formula; symmetry; case; functional; surface energy per unit area [J m-2]
LiHo3GeS7; P63; (20-21) surface; r²SCAN; 0.72